crystal & space group & case & functional & remark & formation energy [eV/atom] & experiment \\
\hline
monoclinic GeAsSe & C2/m & - & TM & doubtful: it includes the strain energy of another functional's geometry & -0.14 & - \\
tetragonal CdY3Al2 & P4/mmm & - & OFR2 & doubtful: it includes the strain energy of another functional's geometry & -0.43 & - \\
orthorhombic Cu2As2SeS & Pmc21 & 1 + 1 superlattice & MACE-MPA-0 (machine-learned potential) & - & -0.16 & - \\
triclinic Zr2Ta2Pt4SiGe3 & P1 & 2 + 2 superlattice & PET-OMAD-S (machine-learned potential) & - & -0.83 & - \\
Hf2Ir3Ni3 & Pmmm & - & PBEsol & - & -0.66 & - \\
orthorhombic SrCuSi2 & Cmcm & - & r2SCAN & - & -0.38 & - \\
Hf4Pd & I4/mmm & - & OFR2 & doubtful: it includes the strain energy of another functional's geometry & -0.26 & - \\
orthorhombic MoWBC2 & Pmm2 & 2 + 2 superlattice & r2SCAN & - & 0.35 & - \\
SiS2 & - & isolated sheet & PBEsol+D3(BJ) & - & -0.71 & - \\
CeSeCl & P4/nmm & - & BEEF-vdW & doubtful: it includes the strain energy of another functional's geometry & -2.06 & - \\
trigonal LuAgTe2 & P-3m1 & - & PBEsol & - & -0.82 & - \\
AuAlZn & P4/mmm & 4 + 4 superlattice & PBEsol & - & -0.29 & - \\
rhombohedral Zr3Ta3AlIr & R3 & 1 + 1 superlattice & vdW-DF-cx & doubtful: it includes the strain energy of another functional's geometry & -0.30 & - \\
tetragonal FeNi4 & I4/m & - & MS0 & doubtful: it includes the strain energy of another functional's geometry & -0.05 & - \\
orthorhombic Fe2CuCo2NiCdGa & Pmm2 & 3 + 3 superlattice & SevenNet-l3i5 (machine-learned potential) & - & 0.00 & - \\
orthorhombic AgRuRh2Co2 & Pmm2 & 1 + 1 superlattice & PET-OMat-S (machine-learned potential) & - & 0.25 & - \\
tetragonal GeAs & - & - & PBEsol & - & 0.01 & - \\
rhombohedral Po3P2 & R-3m & - & r2SCAN+D3(BJ) & - & 0.27 & - \\
monoclinic La2ZnCdSi2 & Pc & 2 + 2 superlattice & PBEsol & - & -0.58 & - \\
Al2SbAs & P-6m2 & 1 + 1 superlattice & HSE06 & - & -0.13 & - \\
hexagonal TaPt3 & P-6m2 & - & RPA@r2SCAN & - & -0.36 & - \\
monoclinic Ag4Si2TeSSe4 & Cm & 1 + 1 superlattice & PBEsol & - & -0.20 & - \\
cubic ZrTaV4 & F-43m & 1 + 1 superlattice & PET-MAD-S 1.6 (machine-learned potential) & - & -0.01 & - \\
Ba2Sr3Pd & Immm & - & PBEsol & - & -0.20 & - \\
tetragonal GePbC & I41md & - & PBEsol & doubtful: the cell's symmetry or starting geometry may have kept it from a lower structure & 0.94 & - \\
orthorhombic ZrV2C & Cmcm & - & revTPSS & doubtful: it includes the strain energy of another functional's geometry & -0.41 & - \\
tetragonal TaNb2WGa2 & P4mm & 1 + 1 superlattice & RPA@r2SCAN & - & -0.15 & - \\
tetragonal HgGeSb2 & I-42d & - & OFR2 & doubtful: it includes the strain energy of another functional's geometry & 0.09 & - \\
L12 SnNi3 & Pm-3m & - & WC & doubtful: it includes the strain energy of another functional's geometry & -0.16 & SnNi3 (P63/mmc): formation enthalpy -97.3 kJ/mol (298 K) \\
tetragonal MoCoRhGa & P4/nmm & 1 + 1 superlattice & PET-OMat-S (machine-learned potential) & - & -0.19 & - \\
rhombohedral Cr3Mo3Si2 & R32 & 1 + 1 superlattice & mBEEF & - & -0.13 & - \\
orthorhombic HfSiC2 & Pmc21 & - & r2SCAN & doubtful & -0.31 & - \\